At the PBE level, tetragonal ZrHfSi$_2$O$_8$ (I-4) shows a volumetric mass density of 6.297 g/cm3, an average distance from each atom to its closest neighbor of 1.746 angstrom, a lattice parameter a of 4.759 angstrom, a c of 10.57 angstrom and an average nearest-neighbor distance at the 4-coordinate Si site of 1.667 angstrom.